With HSE06 hybrid DFT, we obtain for the (110) face of Ir$_4$Nb$_3$Zn [P4/mmm, #123] (4.0 Å thick layer) a density of states within about 0.2 eV of the Fermi level of 0.544 states/eV per atom. With r2SCAN meta-GGA, we obtain for Co2Ni3 [C2/m] a calculated band gap of 0.00 eV. With DFT (PBEsol), we obtain for Y substituting for Ca in CaLu2O4 [Cmcm] (1 in 4) a calculated widest gap near the Fermi level of 2.627 eV and a calculated gap between filled and empty levels of 0.000 eV. Calculations on a neutral zirconium vacancy (V$_{\mathrm{Zr}}$) in Pd$_2$SbZr [P6$_3$/mmc, #194] (32-site supercell, all Δμ = 0 relative to the elemental phases) with AM05 (remark: doubtful: it includes the strain energy of another functional's geometry) yield a formation energy of 3.11 eV.